Simulation summary

## orthorhombic MoCo2B4 (space group Immm)
DFT (PBEsol) results
remark: not checked against measurements
AFS (sum of spin-up and spin-down): 21.0 Å⁻²
average carrier speed at the Fermi level: 4.52 ×10⁵ m/s
electronic density of states at the Fermi energy, N(EF): 0.260 states/(eV atom)

## monoclinic ZrO2, scandium dopant on a zirconium site, charge +1, spin 1, about C1 symmetry, nucleus: Sc with 7 O at 2.10 to 2.22 Å, part of the defect, 2.16 Å from the atom with the most spin
DD-PBE0 on HSE06 geometries results
remark: transition-metal guests' couplings missed their lab check; a lower, rearranged state exists
isotropic ⁴⁵Sc hyperfine coupling constant A_iso: -11.6 MHz
anisotropic hyperfine constant b of ⁴⁵Sc (A∥ = a + 2b): 0.51 MHz

## amorphous In-Zn oxide (In:Zn = 1:5), In atom (bonded to 5 O; to 6 O without the defect; 2.50 Å from the defect) at an O vacancy (charge 0; the missing O was bonded to 1 In and 3 Zn; nearest metals Zn at 1.7 Å, Zn at 1.7 Å, Zn at 1.7 Å, In at 2.5 Å and In at 3.4 Å)
DFT (r2SCAN) results
remark: not checked against measurements; a learned potential made the glass; with the core hole its sign may differ
initial-state ΔBE(In 1s) vs. the In mean in the defect-free film: 0.05 eV
initial-state In 1s core-level binding energy shift relative to the same atom in the defect-free structure: 0.28 eV

## monoclinic (P21/c) HfO2 with Ba on 3.12% of the cation sites and W on 3.12% of the cation sites, stress-free, one quasi-random Hf30BaWO64 cell
HSE06 on r2SCAN+rVV10 geometries results
remark: not checked against measurements
ΔE vs. Pca2_1: -51.9 meV per formula unit